{"formula": "Zn4Bi2S", "sg": "P4/mmm", "xc": "PW91", "electronic density of states near the Fermi level (within about 0.2 eV) [states/eV per atom]": 0.392}
{"formula": "L12 lanthanum tristannide", "xc": "r²SCAN+D3(BJ)", "remark": "doubtful: the k-mesh, or the interpolation on it, may be too coarse", "electronic density of states near the Fermi level (within about 0.2 eV) [states/eV per atom]": 0.563, "mean Fermi velocity ⟨vF⟩ [10⁵ m/s]": 6.540}
{"formula": "Li1 Zn1", "sg": "#221", "xc": "DFT (PBEsol)", "electronic density of states near the Fermi level (within about 0.2 eV) [states/eV per atom]": 0.308, "mean Fermi velocity ⟨vF⟩ [10⁵ m/s]": 10.53}
{"formula": "InCo3BiS2", "sg": "R-3m", "case": "-3% biaxial strain in the (0001) plane", "xc": "DFT (PBE)", "electronic density of states near the Fermi level (within about 0.2 eV) [states/eV per atom]": 0.388, "spin polarization around the Fermi energy [%]": 50.67, "maximum local spin moment [μB]": 0.321}
{"formula": "TaWMoN3", "sg": "R3", "case": "+1.5% biaxial strain in the (0001) plane", "xc": "PW91", "electronic density of states near the Fermi level (within about 0.2 eV) [states/eV per atom]": 0.520}
{"formula": "γ-Nb4N3", "xc": "AM05", "electronic density of states near the Fermi level (within about 0.2 eV) [states/eV per atom]": 0.397}
{"formula": "C4 Ta2 W1 Zr1", "sg": "#65", "xc": "r2SCAN meta-GGA", "electronic density of states near the Fermi level (within about 0.2 eV) [states/eV per atom]": 0.284}
{"formula": "ordered W0.25Mo0.75N", "sg": "#12", "case": "+1.5% uniaxial strain along [010]", "xc": "DFT (PBEsol)", "electronic density of states near the Fermi level (within about 0.2 eV) [states/eV per atom]": 0.444, "E_strained − E_unstrained [meV atom⁻¹]": 3.427, "uniaxial stress σ (positive in tension) [GPa]": 7.669}
{"formula": "1T-platinum diselenide", "case": "at 1 GPa", "xc": "PBE+D3(BJ)", "electronic density of states near the Fermi level (within about 0.2 eV) [states/eV per atom]": 0.250}
{"formula": "Mn1 Rh1", "sg": "#221", "case": "+2% biaxial strain in the (001) plane", "lab value": "unstrained Mn1 Rh1 (tetragonal CuAu (L1_0) type, P4/mmm): ordered moment 2.3 μB (for Mn, 77 K, neutron diffraction)", "xc": "r2SCAN meta-GGA", "electronic density of states near the Fermi level (within about 0.2 eV) [states/eV per atom]": 0.907, "spin polarization around the Fermi energy [%]": 63.27, "maximum local spin moment [μB]": 3.707, "E_strained − E_unstrained [meV atom⁻¹]": 8.886, "mean biaxial stress (tension positive) [GPa]": 4.602}
{"formula": "Co2ReGa", "sg": "Fm-3m", "xc": "DFT (PBE)", "electronic density of states near the Fermi level (within about 0.2 eV) [states/eV per atom]": 0.965, "mean Fermi velocity ⟨vF⟩ [10⁵ m/s]": 1.805, "spin polarization around the Fermi energy [%]": -5.66, "maximum local spin moment [μB]": 1.210}
{"formula": "CoNiAl2", "sg": "P4/mmm", "xc": "DFT-LDA", "electronic density of states near the Fermi level (within about 0.2 eV) [states/eV per atom]": 0.567, "mean Fermi velocity ⟨vF⟩ [10⁵ m/s]": 3.891}
{"formula": "Be2 C2 Ta1 V1", "sg": "#187", "case": "+1.5% biaxial strain in the (10-10) plane", "xc": "r2SCAN meta-GGA", "electronic density of states near the Fermi level (within about 0.2 eV) [states/eV per atom]": 0.466}
{"formula": "WC", "sg": "P63mc", "case": "+1% biaxial strain in the (0001) plane", "xc": "DFT (PBEsol)", "remark": "doubtful", "electronic density of states near the Fermi level (within about 0.2 eV) [states/eV per atom]": 0.418}
{"formula": "Co2NiSi6", "sg": "P-3m1", "case": "-1.5% biaxial strain in the (0001) plane", "xc": "r2SCAN meta-GGA", "electronic density of states near the Fermi level (within about 0.2 eV) [states/eV per atom]": 0.222}
{"formula": "ordered SrGa1.5Al2.5", "sg": "#3", "xc": "optB88-vdW", "electronic density of states near the Fermi level (within about 0.2 eV) [states/eV per atom]": 0.226}